DFT results

carbon (C) (space group Fd-3m, no. 227), Be at a substitutional site (BeC), charge +1, spin 3/2, about Td symmetry, nucleus: Be with 4 C at 1.69 to 1.70 Å, part of the defect and with the most spin; PBEsol on HSE06 geometries; isotropic ⁹Be HFCC a_iso 1.14 MHz; ⁹Be anisotropic hyperfine parameter b (A∥ = a + 2b) 0.00 MHz; ⁹Be nuclear quadrupolar coupling constant CQ 0.00 MHz; Voronoi spin population of the atom 0.263 electrons
wurtzite AlN (space group P63mc), Be on Al's site next to Zr on Al's site, charge +1, spin 1/2, about C1 symmetry, nucleus: Be with 3 N at 1.68 to 1.72 Å, part of the defect, 2.61 Å from the atom with the most spin; DD-PBE0 on HSE06 geometries; isotropic ⁹Be HFCC a_iso 1.07 MHz; ⁹Be anisotropic hyperfine parameter b (A∥ = a + 2b) -0.56 MHz; ⁹Be nuclear quadrupolar coupling constant CQ 2.01 MHz; Voronoi spin population of the atom 0.007 electrons